formula, space group, theory, result
CrHf₂N, Immm, DFT (PBEsol), magnetic moment 0.08 μB per atom
AuBa₂O₂Br, R-3m, r2SCAN meta-GGA, formation energy from the elements -2.24 eV atom⁻¹